compound & symmetry & system & method & remark & result & observed \\
\hline
monoclinic CaRh$_3$As$_2$ & C2/m & - & r²SCAN & - & volumetric mass density 8.21 g/cm^3; energy relative to competing phases 21 meV per atom; E$_{coh}$ per atom 4.84 eV atom⁻¹; total DOS at the Fermi energy 0.38 per eV per atom & - \\
CaCoSi & Pnma & - & r²SCAN & - & bulk modulus 73 GPa & - \\
rhombohedral RuIrF$_6$ & R$\bar{3}$ & - & r²SCAN & the magnetic order is undecided & maximum local moment m$_{max}$ 0.62 μB; net magnetization 0.12 T; ferromagnetic stabilization energy relative to the lowest competing magnetic order 0.0 meV per magnetic atom & - \\
rhombohedral ordered Ga$_{0.75}$Al$_{1.25}$O$_3$ & R3 & Li$_{i}$ defect & the study of a defect (r²SCAN, against HSE06's band edges, with one trapped carrier's self-interaction removed) & - & formation energy of the defect with the Fermi level at mid-gap, under growth conditions that favour it 1.30 eV; midgap interstitial formation energy E$_{form}$ relative to the elemental phase -1.05 eV & - \\
rhombohedral Ag$_2$Te$_2$Se(111) surface & R$\bar{3}$m & - & r²SCAN+rVV10 & - & surface formation energy 0.41 J m-2 & - \\
rhombohedral ordered Ba$_{0.5}$Sr$_{0.5}$S & R$\bar{3}$m & - & r²SCAN+rVV10 & - & bulk modulus 50 GPa & - \\
La2SnSe & R-3m & - & r²SCAN & - & shear modulus μ 27 GPa; E 70 GPa & - \\
monoclinic TaNi$_4$IrCuTe$_2$(100) surface & C2/m & nonmagnetic calculation & r²SCAN & - & surface formation energy 0.24 J m-2 & - \\
orthorhombic Li$_5$CuS$_3$ & Imm2 & - & HSE06 & - & calculated bandgap energy 3.50 eV & - \\
cubic RuZn$_6$ & Fm$\bar{3}$m & - & r²SCAN & - & calculated bandgap energy 0.00 eV & - \\
triclinic Ce$_3$(PO$_4$)$_4$ & P1 & - & r²SCAN+U & - & volume per atom 12.5 A^3/atom & - \\
RhPt5Ge2 & Cm & - & LDA & - & volumetric mass density 17.51 g/cm^3; energy relative to competing phases 5 meV per atom; total DOS at the Fermi energy 0.71 per eV per atom & - \\
Ru3Si & Pnma & - & r²SCAN & - & volumetric mass density 10.25 g/cm^3; energy relative to competing phases 169 meV per atom; E$_{coh}$ per atom 6.05 eV atom⁻¹; total DOS at the Fermi energy 0.94 per eV per atom & - \\
tetragonal TiNbCuZnGa$_4$ & P4/mmm & - & r²SCAN & - & volume per atom 14.8 A^3/atom & - \\
monoclinic Bi$_4$Ge$_5$O$_{14}$(CO$_4$) & Pm & - & r²SCANh & - & volume per atom 14.2 A^3/atom & - \\
triclinic KHf$_{20}$HTe$_8$ & P1 & - & r²SCAN+rVV10 & - & bulk modulus 54 GPa & - \\
HfGe2O6 & P-31m & - & r²SCAN & - & volume per atom 10.3 A^3/atom & - \\
tetragonal ReSi$_2$ & - & - & r²SCAN & - & ΔH$_f$ -0.15 eV atom⁻¹ & formation enthalpy = -90.4 kJ/mol (tetragonal, 298 K, uncertainty 31.4 kJ/mol) \\
cubic VMn$_3$Co$_4$ & Im$\bar{3}$m & - & r²SCAN & - & calculated bandgap energy 0.00 eV & - \\
tetragonal V$_4$Ni$_{12}$Cu$_3$Zn & P4mm & - & r²SCAN & - & magnetic moment 0.00 μ_B/atom & - \\
monoclinic TlSbSi$_2$Se$_6$ & C2/c & - & r²SCAN+rVV10 & - & magnetic moment 0.00 μ_B/atom & - \\
hexagonal VAs & P6$_3$/mmc & - & r²SCAN+rVV10 & - & maximum local moment m$_{max}$ 1.68 μB; net magnetization 0.00 T; spin polarization ratio at the Fermi energy (absolute value) 0.00 %; ferromagnetic stabilization energy relative to the lowest competing magnetic order -92 meV per magnetic atom & - \\
chalcopyrite GaAs$_{0.5}$P$_{0.5}$ & - & - & r²SCAN & - & shear modulus μ 53 GPa; E 130 GPa & - \\
CsPt2Zn3 & Cmcm & - & r²SCAN & - & shear modulus μ 22 GPa; E 60 GPa & - \\